First-principles data

crystal; space group; system; theory; remark; result
ordered Hf₀.₅Zr₀.₅W₂; #216; -; GGA-PBE; -; density of states N(E) averaged over approximately EF ± 0.2 eV 0.427 states/eV per atom
YZnIn; Imma; +3% uniaxial strain along [010]; GGA-PBEsol; -; density of states N(E) averaged over approximately EF ± 0.2 eV 0.791 states/eV per atom
Ba1 Tl2; #194; -; GGA-PBE; doubtful; density of states N(E) averaged over approximately EF ± 0.2 eV 0.190 states/eV per atom
TaReTe4; P-6m2; -; LDA+SOC; -; density of states N(E) averaged over approximately EF ± 0.2 eV 0.756 states/eV per atom
Ni4Mg3Si3; Pm; -; r²SCAN; -; density of states N(E) averaged over approximately EF ± 0.2 eV 0.245 states/eV per atom
C1 Mg2 Na4 S2; #123; -; GGA-PBE; -; "density of states N(E) averaged over approximately EF ± 0.2 eV 0.396 states/eV per atom; second-order elastic constant C11 71.99 GPa; second-order elastic constant C12 27.37 GPa; second-order elastic constant C13 12.78 GPa; second-order elastic constant C33 39.54 GPa; second-order elastic constant C44 15.38 GPa"
Ba2PbSnO6; P4/mmm; -; r²SCAN; doubtful; density of states N(E) averaged over approximately EF ± 0.2 eV 0.152 states/eV per atom
GeGa2Te4; R-3m; +2.4% biaxial strain in the (0001) plane; LDA; -; "density of states N(E) averaged over approximately EF ± 0.2 eV 0.430 states/eV per atom; mean biaxial stress (tension positive) 1.534 GPa"